Computed values

With LAK, we obtain for Pd2YSiP (I4mm) (remark: doubtful: it includes the strain energy of another functional's geometry) an enthalpy of formation of -0.9 eV atom⁻¹.
Calculations on TaYN2 (P63/mmc) with GGA-PBEsol yield an enthalpy of formation of -1.7 eV atom⁻¹.
Calculations on CuPdTi2Hf2 (Cmmm) (m/n superlattice, m = 1, n = 1) with MS-PBEl (remark: doubtful: it includes the strain energy of another functional's geometry) yield an enthalpy of formation of -0.3 eV atom⁻¹.
Calculations on RhNiW (Amm2) (m/n superlattice, m = 1, n = 1) with r²SCAN yield an enthalpy of formation of -0.1 eV atom⁻¹.
With SevenNet-l3i5 (machine-learned potential), we obtain for Zn2FeMnZr4 (P4/mmm) (m/n superlattice, m = 1, n = 1) an enthalpy of formation of -0.3 eV atom⁻¹.
Calculations on Cu3PdMg2 (R-3m) with MACE-MPA-0 (machine-learned potential) yield an enthalpy of formation of -0.3 eV atom⁻¹.
With MACE-MPA-0+D3(BJ) (machine-learned potential), we obtain for Cu2ScAlO4 (R-3m) (1 + 1 superlattice) an enthalpy of formation of -2.3 eV atom⁻¹.
With BEEF-vdW, we obtain for HfZrSn2S8 (P2/m) (1 + 1 superlattice) (remark: doubtful: it includes the strain energy of another functional's geometry) an enthalpy of formation of -1.0 eV atom⁻¹.
With GGA-PBEsol, we obtain for AuLaO2 (P63/mmc) an enthalpy of formation of -2.2 eV atom⁻¹.
Calculations on SrNaSb (F-43m) with r²SCAN yield an enthalpy of formation of -1.0 eV atom⁻¹.
Calculations on SnAuU (P63/mmc) with MACE-MPA-0 (machine-learned potential) yield an enthalpy of formation of -0.2 eV atom⁻¹.
Calculations on Po3AsP (P2/m) (1 + 1 superlattice) with r2SCAN+D3(BJ) yield an enthalpy of formation of 0.2 eV atom⁻¹.
With PET-OMat-S (machine-learned potential), we obtain for TlTi3N (Pm-3m) an enthalpy of formation of -0.8 eV atom⁻¹.
With PET-OMat-S (machine-learned potential), we obtain for CaCoAuSiGe (P-4m2) (4 + 4 superlattice) an enthalpy of formation of -0.4 eV atom⁻¹.
Calculations on PtNiPd2Si2 (P21/m) (m/n superlattice, m = 2, n = 2) with N12 yield an enthalpy of formation of -0.8 eV atom⁻¹.
Calculations on Ni2N (Pnnm) with r²SCAN (remark: doubtful: it includes the strain energy of another functional's geometry) yield an enthalpy of formation of 0.2 eV atom⁻¹.
With MS-PBEl, we obtain for Pt5Cd (Cmmm) (remark: doubtful: it includes the strain energy of another functional's geometry) an enthalpy of formation of -0.1 eV atom⁻¹.
Calculations on AlFe2Hf (Fm-3m) with PET-OMat-S (machine-learned potential) yield an enthalpy of formation of -0.4 eV atom⁻¹.
Calculations on Ir4Ti4LuGd (P4/mmm) (m/n superlattice, m = 1, n = 1) with GGA-PBEsol yield an enthalpy of formation of -0.8 eV atom⁻¹.
With HSE06, we obtain for Cu2NaKSe2 (P-3m1) an enthalpy of formation of -0.8 eV atom⁻¹.
With optB88-vdW, we obtain for PtNbSe3Te (P3m1) (remark: doubtful: it includes the strain energy of another functional's geometry) an enthalpy of formation of -0.5 eV atom⁻¹.
Calculations on MgCdAt4 (P2221) (2 + 2 superlattice) with PET-MAD-S 1.6 (machine-learned potential) (remark: doubtful: it relaxed to a cell whose proportions differ from the given one's by over 8%) yield an enthalpy of formation of -0.9 eV atom⁻¹.
With PET-OMat-S (machine-learned potential), we obtain for AgCuBa2Sb2 (P-6m2) (m/n superlattice, m = 1, n = 1) an enthalpy of formation of -0.7 eV atom⁻¹.
Calculations on chalcopyrite ZnSiAs2 with HSE06 yield an enthalpy of formation of -0.3 eV atom⁻¹. When ZnSiAs2 (I-42d) is measured, the formation enthalpy is -92.9 kJ/mol, or -0.241 eV/atom.